First-principles data

AlN in the NaCl (B1) structure containing 4.17% beryllium and 4.17% hafnium on the metal sites (stress-free, one quasi-random Al44Be2Hf2N48 cell) was studied in r2SCAN meta-GGA (remark: the same calculation in r2SCAN+rVV10 missed its lab check), where its energy above the wurtzite phase equals 339.3 meV per formula unit.